{"formula": "surface reaction Al(CH₃)₃* + ZrF₄* → Al(CH₃)₃F* + ZrF₃* on Al-terminated D0_23-ZrAl₃(110)", "xc": "r2SCAN+rVV10//rev-vdW-DF2", "remark": "the same calculation in rev-vdW-DF2 missed its lab check; the barrier may be too low, as DFT didn't follow the whole path", "activation barrier from the separately adsorbed reactants [eV]": 1.63}
{"formula": "surface reaction Al(N(CH₃)₂)3(ads) + RuCl₂(CO)₃(ads) → Al(N(CH₃)₂)3Cl(ads) + RuCl(CO)₃(ads) on Al/Ru-terminated RuAl(110)", "xc": "rev-vdW-DF2", "remark": "this method missed its lab check; the saddle is only one stage's, and another may be higher; a much lower path may exist; DFT didn't follow the whole path", "activation barrier from the separately adsorbed reactants [eV]": 3.08}
{"formula": "the reaction TiI4* + SiI3* → TiI3* + SiI4* on Si/Ti-terminated C54-TiSi2(131) (axes a < b < c)", "xc": "rev-vdW-DF2", "remark": "this method missed its lab check; only an estimate, as no saddle converged; a reactant or product has no intact minimum", "activation barrier from the separately adsorbed reactants [eV]": 1.14}
{"formula": "the reaction NiCl2* + H* → NiCl* + HCl* on Ni/Si-terminated NiSi(111) precovered with 2.6 H per nm²", "case": "1.16 nm² cell", "xc": "optB88-vdW//rev-vdW-DF2", "remark": "the same calculation in rev-vdW-DF2 missed its lab check on clean surfaces' barriers; the layer rearranges into a higher form than its reference, and a lower one may exist; it may split as it lands; the barrier may be too low, as DFT didn't follow the whole path", "activation barrier from the separately adsorbed reactants [eV]": 1.23}
{"formula": "the reaction Ni(CH3)Cl* + H* → NiCl* + CH4* on Al-terminated NiAl(100)", "xc": "r2SCAN+rVV10//rev-vdW-DF2", "remark": "the same calculation in rev-vdW-DF2 missed its lab check", "activation barrier from the separately adsorbed reactants [eV]": 1.15}
{"formula": "the reaction Al(CH3)3* + WO2Cl2* → Al(CH3)3Cl* + WO2Cl* on W(110)", "xc": "rev-vdW-DF2", "remark": "this method missed its lab check; a pose with a barely broken bond is lower; close to its periodic image, so may depend on the cell's size; only an estimate, as no saddle converged; further bonds break past the saddle", "activation barrier from the separately adsorbed reactants [eV]": 1.74}
{"formula": "reaction Ru(C6H6)(chd)* + O* → Ru(chd)* + cyclo[CH(O)CHCHCHCHCH]* on Ru(0001) precovered with 7.5 O per nm²", "case": "1.59 nm² cell, chd: 1,3-cyclohexadiene", "xc": "r2SCAN+rVV10//rev-vdW-DF2", "remark": "the same calculation in rev-vdW-DF2 missed its lab check on clean surfaces' barriers; the path may rise further; only an estimate, as no saddle converged", "activation barrier from the separately adsorbed reactants [eV]": 0.93}
{"formula": "reaction RhCl(CO)2* + H* → Rh(CO)2* + HCl* on Si-terminated MnP-type RhSi(011) (axes b < a < c) precovered with 12.6 H per nm²", "case": "1.58 nm² cell", "xc": "optB88-vdW//rev-vdW-DF2", "remark": "the same calculation in rev-vdW-DF2 missed its lab check on clean surfaces' barriers; the layer rearranges into a higher form than its reference, and a lower one may exist; it may split as it lands", "activation barrier from the separately adsorbed reactants [eV]": 1.31}